Crystal & Symmetry & System & Functional & Remark & Ionisation energy [eV] \\
\hline
AlSiP3(001) surface & Pnma, #62 & 12.1 Å slab & HSE03 & - & 5.36 \\
Li2PdBr6 & P-31m, #162 & nanosheet, 3 layers thick & HSE06+D3 & - & 7.84 \\
InAl2As2Sb & I-4m2 & (100) surface, 10.6 Å film & optB86b-vdW & - & 5.00 \\
LiCaCoH6(110) surface & F-43m, #216 & 9.4 Å slab & LDA & - & 4.98 \\
In3Al2As4Sb(010) surface & Imm2, #44 & 8.5 Å slab & mTASK & - & 4.84 \\
YSeF(11-20) surface & P6_3/mmc, #194 & 5.9 Å slab & rev-vdW-DF2 & - & 6.11 \\
Cd4S3Se(010) surface & C2/m, #12 & 7.7 Å slab & BEEF-vdW & - & 5.42 \\
TiGeN2O(010) surface & Cc, #9 & 9.0 Å slab & HSE06 & - & 5.99 \\
RbHg2InTe4 & I222 & (010) surface, 13.2 Å film & mTASK & - & 5.76 \\
CsSnS3 & - & slab cut parallel to the (110) plane, roughly 7 Å in thickness, outermost S sites occupied by Te & PBEsol & - & 4.96 \\
Hg2SeTe(100) surface & Pmn2_1, #31 & 4.5 Å slab & mBEEF & - & 5.46 \\
HfTiSi2O8 & Immm & (010) surface, 9.4 Å film & LDA & - & 7.73 \\
Ti2N2O(010) surface & Cmc2_1, #36 & 6.0 Å slab & LDA & - & 5.19 \\
Ra2TeF2 & I4/mmm & (100) surface, 4.4 Å film & HLE16 & - & 4.21 \\
CdGa2SnO6(001) surface & C2/c, #15 & 5.5 Å slab & r2SCAN & - & 6.31 \\
Al6PAs5(100) surface & C2, #5 & 12.0 Å slab & LDA & - & 5.57 \\
HgZn2S3(100) surface & Imm2, #44 & 5.8 Å slab & HSE06 & - & 6.51 \\
Al5P2Sb3 & Imm2 & (100) surface, 6.2 Å film & LDA & - & 5.07 \\
CuBi3O6(110) surface & P2/m, #10 & 12.6 Å slab & PBEsol & - & 5.30 \\
MgCd2Se2Te(11-20) surface & P3m1, #156 & 4.4 Å slab & PBEsol & - & 5.80 \\
Gd2S3 & Pnma & (001) surface, 7.5 Å film & PBEsol & - & 6.63 \\
Ge5Te6(110) surface & C2/m, #12 & 11.6 Å slab & r2SCAN & - & 4.83 \\
ZrVS4(010) surface & Pc, #7 & 18.1 Å slab & HSE06 & - & 5.72 \\
Re2SSeTe2 & P-1 & sheet, 2 layers & optB88-vdW & - & 5.10 \\
LaAuZnAs2(11-20) surface & P3m1, #156 & 4.3 Å slab & PBEsol & - & 4.08 \\
KInTe2(100) surface & I4/mcm, #140 & 12.8 Å slab & HISS+SOC & - & 5.91 \\
Sr5Se4Te & I4/m & (001) surface, 6.3 Å film & PBEsol & - & 4.63 \\
Mg2SSe(010) surface & Pmmn, #59 & 5.3 Å slab & PBEsol & - & 5.32 \\
Ga2Al3As2Sb3 & R3m & (11-20) surface, 6.3 Å film & TASK & - & 5.18 \\
ilmenite-type ZnSnO3 & R-3 & (10-11) surface, 8.7 Å film & r2SCAN & - & 7.03 \\
WMoS2Se2 & P2/m, #10 & nanosheet, 3 layers thick & rVV10 & doubtful & 5.47 \\
alpha-ThCl4(100) surface & - & 9.7 Å slab & r2SCAN & - & 8.64 \\